Computed values

formula  symmetry  case  functional  result
GaSe  -  ultrathin sheet, 180°-twisted bilayer, Se-on-Ga stacking  r2SCAN+D3(BJ)  E_vac − E_VBM 5.75 eV
SrCaN  P2/c  (2,2) superlattice  r2SCAN+D3(BJ)  density of electronic states g(E) within roughly 0.4 eV on either side of the Fermi level 0.278 states/eV per atom
NbS2  -  sheet, two layers, parallel, S over a hollow  DFT-LDA  density of electronic states g(E) within roughly 0.2 eV on either side of the Fermi level 0.836 states/eV per atom
calcite-type InBO3  -  -  GGA-PBEsol  formation enthalpy -2.13 eV/atom
Ti4P2IBr  P-6m2  1 + 1 superlattice  revTPSS  cell volume per atom 17.4 Å^3/atom
CoCl2  -  ultrathin sheet, bilayer, 180° twist, Cl above subsurface Cl  HSE  maximum local spin moment 2.632 μB
Hf4H7O  P-43m  -  SevenNet-l3i5 (machine-learned potential)  Voigt–Reuss–Hill shear modulus 5.86 GPa; VRH-averaged elastic modulus E 17.39 GPa; elastic tensor component C11 201.1 GPa; elastic tensor component C12 162.3 GPa; elastic tensor component C44 1.83 GPa; ω_max(Γ) of the simulation cell 1392 cm-1
TiPtSi2  Pmn21  -  GGA-PBEsol  volumetric mass density 8.245 g/cc; mean nearest-neighbor separation 2.507 Å; unit cell dimension a 3.546 Å; b lattice parameter 5.458 Å; lattice constant c 6.226 Å; average bond length from Si to its 8 closest atoms 2.569 Å